First-principles data

BaGa2Se4 (Cccm), (011) surface, ending in 2 Se over BaGa2, from the bulk band edges | HSE06 | ionization potential 6.41 eV